ZnMnF6 (R-3)
functional: r²SCAN+U
V_zz(Zn): -0.59 ×10²¹ V/m²
electric field gradient asymmetry η at the zinc nucleus: 0.00
absolute value of eQV_zz/h at the zinc nucleus: 1.74 MHz
max. NQR freq. (Zn): 0.521 MHz
V_zz(Mn): -0.196 ×10²¹ V/m²
electric field gradient asymmetry η at the manganese nucleus: 0.00

LaRuGe2Si (I4mm)
functional: r²SCAN
V_zz(La): 2.80 ×10²¹ V/m²
electric field gradient asymmetry η at the lanthanum nucleus: 0.00
absolute value of eQV_zz/h at the lanthanum nucleus: 13.9 MHz
max. NQR freq. (La): 2.98 MHz
V_zz(Ru): -1.80 ×10²¹ V/m²
electric field gradient asymmetry η at the ruthenium nucleus: 0.00

LaTi11O20 (P-1)
functional: r²SCAN+U
V_zz(La): 8.90 ×10²¹ V/m²
electric field gradient asymmetry η at the lanthanum nucleus: 0.96
absolute value of eQV_zz/h at the lanthanum nucleus: 44.3 MHz
max. NQR freq. (La): 8.56 MHz

FrY2F7 (Cmmm)
functional: r²SCAN
V_zz(Fr): -22.7 ×10²¹ V/m²
electric field gradient asymmetry η at the francium nucleus: 0.80
V_zz(Y): -3.50 ×10²¹ V/m²
electric field gradient asymmetry η at the yttrium nucleus: 0.84

CrNi7 (Fm-3m)
functional: r²SCAN
V_zz(Cr): 0.00 ×10²¹ V/m²

FrCu3TiS4 (P21/m)
functional: r²SCAN
V_zz(Fr): 4.71 ×10²¹ V/m²
electric field gradient asymmetry η at the francium nucleus: 0.11
V_zz(Ti): -1.73 ×10²¹ V/m²
electric field gradient asymmetry η at the titanium nucleus: 0.17
absolute value of eQV_zz/h at the titanium nucleus: 10.3 MHz
max. NQR freq. (Ti): 2.20 MHz

FrIn(SO4)2 (C2/m)
functional: r²SCAN
V_zz(S): -2.74 ×10²¹ V/m²
electric field gradient asymmetry η at the sulfur nucleus: 0.17
absolute value of eQV_zz/h at the sulfur nucleus: 4.59 MHz
max. NQR freq. (S): 2.31 MHz

KPu2Cl6 (P-31m)
functional: r²SCAN+U
V_zz(K): 0.25 ×10²¹ V/m²
electric field gradient asymmetry η at the potassium nucleus: 0.05
absolute value of eQV_zz/h at the potassium nucleus: 0.366 MHz
max. NQR freq. (K): 0.183 MHz
V_zz(Cl): -3.57 ×10²¹ V/m²
electric field gradient asymmetry η at the chlorine nucleus: 0.20

Cs2MnSnS4 (Fddd)
functional: r²SCAN+rVV10
V_zz(Cs): 5.36 ×10²¹ V/m²
electric field gradient asymmetry η at the cesium nucleus: 0.46
absolute value of eQV_zz/h at the cesium nucleus: 0.445 MHz
max. NQR freq. (Cs): 0.093 MHz
V_zz(Mn): -1.28 ×10²¹ V/m²
electric field gradient asymmetry η at the manganese nucleus: 0.01

Sr2Ca3Sb4 (P21/c)
functional: r²SCAN+rVV10
V_zz(Sr): 4.63 ×10²¹ V/m²
electric field gradient asymmetry η at the strontium nucleus: 0.96
absolute value of eQV_zz/h at the strontium nucleus: 34.1 MHz
max. NQR freq. (Sr): 5.24 MHz

BiRh2Te2 (P63/mmc)
functional: r²SCAN+rVV10
V_zz(Te): -7.89 ×10²¹ V/m²
electric field gradient asymmetry η at the tellurium nucleus: 0.00

Ag2ZrTe3 (P21/m)
functional: r²SCAN+rVV10
V_zz(Zr): 3.04 ×10²¹ V/m²
electric field gradient asymmetry η at the zirconium nucleus: 0.74
absolute value of eQV_zz/h at the zirconium nucleus: 12.9 MHz
max. NQR freq. (Zr): 3.57 MHz

ScHf4TaGe4 (P4/m)
functional: r²SCAN
V_zz(Sc): -0.04 ×10²¹ V/m²
V_zz(Hf): -4.10 ×10²¹ V/m²
electric field gradient asymmetry η at the hafnium nucleus: 0.53
absolute value of eQV_zz/h at the hafnium nucleus: 334 MHz
max. NQR freq. (Hf): 69.5 MHz
V_zz(Ta): -2.83 ×10²¹ V/m²

MnNpBr6 (R-3)
functional: r²SCAN+U
V_zz(Mn): -0.151 ×10²¹ V/m²
electric field gradient asymmetry η at the manganese nucleus: 0.00
absolute value of eQV_zz/h at the manganese nucleus: 1.20 MHz
max. NQR freq. (Mn): 0.360 MHz
V_zz(Br): 19.0 ×10²¹ V/m²
electric field gradient asymmetry η at the bromine nucleus: 0.41

trigonal Se (P3121)
functional: r²SCAN+rVV10
V_zz(Se): -54.0 ×10²¹ V/m²
electric field gradient asymmetry η at the selenium nucleus: 0.35

NaGdO2 (I41/amd)
functional: r²SCAN
V_zz(Na): 2.26 ×10²¹ V/m²
electric field gradient asymmetry η at the sodium nucleus: 0.00
absolute value of eQV_zz/h at the sodium nucleus: 5.69 MHz
max. NQR freq. (Na): 2.84 MHz
V_zz(Gd): -4.91 ×10²¹ V/m²
electric field gradient asymmetry η at the gadolinium nucleus: 0.00

La2Co2Ge2N (C2/m)
functional: r²SCAN
V_zz(La): -4.89 ×10²¹ V/m²
electric field gradient asymmetry η at the lanthanum nucleus: 0.85
absolute value of eQV_zz/h at the lanthanum nucleus: 24.4 MHz
max. NQR freq. (La): 4.82 MHz
V_zz(Co): 3.12 ×10²¹ V/m²
electric field gradient asymmetry η at the cobalt nucleus: 0.13

LaPdGaGe2 (I-4m2)
functional: r²SCAN
V_zz(La): 0.72 ×10²¹ V/m²
electric field gradient asymmetry η at the lanthanum nucleus: 0.00
absolute value of eQV_zz/h at the lanthanum nucleus: 3.58 MHz
max. NQR freq. (La): 0.766 MHz
V_zz(Pd): -3.34 ×10²¹ V/m²
electric field gradient asymmetry η at the palladium nucleus: 0.00

ScPSe3 (R-3)
functional: r²SCAN+rVV10
V_zz(Se): 43.0 ×10²¹ V/m²
electric field gradient asymmetry η at the selenium nucleus: 0.06

La2VN3 (Immm)
functional: r²SCAN
V_zz(La): -1.19 ×10²¹ V/m²
electric field gradient asymmetry η at the lanthanum nucleus: 0.21
absolute value of eQV_zz/h at the lanthanum nucleus: 5.94 MHz
max. NQR freq. (La): 1.27 MHz
V_zz(V): 11.9 ×10²¹ V/m²
electric field gradient asymmetry η at the vanadium nucleus: 0.07

scandium oxide bromide (ScOBr) (Pmmn)
functional: r²SCAN+rVV10
V_zz(Sc): 2.55 ×10²¹ V/m²
electric field gradient asymmetry η at the scandium nucleus: 0.72
absolute value of eQV_zz/h at the scandium nucleus: 13.6 MHz
max. NQR freq. (Sc): 2.75 MHz
V_zz(O): 0.25 ×10²¹ V/m²
electric field gradient asymmetry η at the oxygen nucleus: 0.87

La2FeRuSi2 (P-4m2)
functional: r²SCAN
V_zz(La): 1.63 ×10²¹ V/m²
electric field gradient asymmetry η at the lanthanum nucleus: 0.66
absolute value of eQV_zz/h at the lanthanum nucleus: 8.10 MHz
max. NQR freq. (La): 1.66 MHz
V_zz(Fe): -0.44 ×10²¹ V/m²
electric field gradient asymmetry η at the iron nucleus: 0.00

YScMg4 (Immm)
functional: r²SCAN
V_zz(Y): -2.87 ×10²¹ V/m²
electric field gradient asymmetry η at the yttrium nucleus: 0.06
V_zz(Sc): -2.13 ×10²¹ V/m²
electric field gradient asymmetry η at the scandium nucleus: 0.02
absolute value of eQV_zz/h at the scandium nucleus: 11.3 MHz
max. NQR freq. (Sc): 2.43 MHz

Zr2Al3 (Fdd2)
functional: r²SCAN
V_zz(Zr): -2.64 ×10²¹ V/m²
electric field gradient asymmetry η at the zirconium nucleus: 0.49
absolute value of eQV_zz/h at the zirconium nucleus: 11.2 MHz
max. NQR freq. (Zr): 3.22 MHz